Q: What does DFT (PBE) give for Pb3HgMgTe5 (R3m, No. 160) (at 2 gigapascals)?
A: The volume is 31 Å³ per atom.